Calculated properties

## non-crystalline InGaZnO4 formed by cooling at 3 kelvin per picosecond, O atom (bonded to 1 In and 2 Zn; 3.54 Å from the defect) at an O vacancy holding one H (charge -1; as H on metal; the missing O was bonded to 3 Ga; nearest metals Ga at 1.7 Å, Ga at 2.0 Å, Ga at 2.2 Å, Ga at 3.0 Å and Zn at 3.3 Å)
r2SCAN meta-GGA results
remark: such values missed their lab check; a learned potential made the glass; metals trap two of the electrons, and in HSE06 such forms are almost never as stable as charge +1
¹⁷O C_Q: 4.22 MHz
asymmetry ηQ of the quadrupole coupling tensor: 0.44

## amorphous oxide with a metal composition of In:Ga:Zn = 3:2:1, O atom (bonded to 2 In and 1 Ga at 1.85 to 2.23 Å), defect-free, quenched sample 3
r2SCAN meta-GGA results
remark: such values missed their lab check; a learned potential made the glass
¹⁷O C_Q: 4.87 MHz
asymmetry ηQ of the quadrupole coupling tensor: 0.24

## amorphous In-Ga oxide (In:Ga = 1:2), O atom (of a hydroxyl; neighbours Ga at 1.89 Å (which has 5 O), Ga at 1.94 Å (4 O); H at 0.984 Å; 0.98 Å from the defect) at an O vacancy holding two H (charge +2; as one H on metal and a hydroxyl; the missing O was bonded to 3 Ga; nearest metals Ga at 2.0 Å, Ga at 2.1 Å, Ga at 2.3 Å, Ga at 2.8 Å and Ga at 3.1 Å)
HSE06 on r2SCAN geometries results
remark: such values missed their lab check; a learned potential made the glass
¹⁷O C_Q: 7.50 MHz
asymmetry ηQ of the quadrupole coupling tensor: 0.51

## Ga2O3 in the amorphous phase, O atom (bonded to 3 Ga; to 2 Ga without the defect; 3.78 Å from the defect) at an O vacancy (charge +2; the missing O was bonded to 3 Ga; nearest metals Ga at 2.3 Å, Ga at 2.3 Å, Ga at 2.5 Å, Ga at 3.1 Å and Ga at 3.1 Å)
LAK on r2SCAN geometries results
remark: such values missed their lab check; a learned potential made the glass
¹⁷O C_Q: 4.90 MHz

## non-crystalline In-Zn oxide of metal composition In:Zn = 1:2, O atom (bonded to 5 Zn; 2.78 Å from the defect) at an O vacancy (charge 0; the missing O was bonded to 4 Zn; nearest metals Zn at 1.4 Å, Zn at 1.6 Å, Zn at 1.7 Å, Zn at 2.3 Å and Zn at 3.1 Å)
r2SCAN meta-GGA results
remark: such values missed their lab check; a learned potential made the glass
¹⁷O C_Q: -1.53 MHz
asymmetry ηQ of the quadrupole coupling tensor: 0.60

## amorphous Ga-Zn oxide (Ga:Zn = 1:2), O atom (bonded to 2 Ga and 1 Zn at 1.86 to 2.03 Å), defect-free, quenched sample 6
r2SCAN meta-GGA results
remark: such values missed their lab check; a learned potential made the glass
¹⁷O C_Q: 5.71 MHz
asymmetry ηQ of the quadrupole coupling tensor: 0.65

## amorphous oxide with a metal composition of In:Ga:Zn = 1:4:1, O atom (neighbours Ga at 1.82 Å (which has 4 O), In at 2.17 Å (6 O), Ga at 2.24 Å (5 O); 3.92 Å from the defect) at an O vacancy (charge +2; the missing O was bonded to 2 Ga and 1 Zn; nearest metals Ga at 2.2 Å, Zn at 2.5 Å, Ga at 2.9 Å, Ga at 3.0 Å and Ga at 3.2 Å)
r2SCAN meta-GGA results
remark: such values missed their lab check; a learned potential made the glass; includes a lasting rearrangement of the glass
¹⁷O C_Q: 4.58 MHz
asymmetry ηQ of the quadrupole coupling tensor: 0.27

## non-crystalline In-Zn oxide of metal composition In:Zn = 1:5, O atom (bonded to 4 Zn at 1.94 to 2.14 Å), defect-free, quenched sample 4
HSE06 on r2SCAN geometries results
remark: such values missed their lab check; a learned potential made the glass
¹⁷O C_Q: 1.40 MHz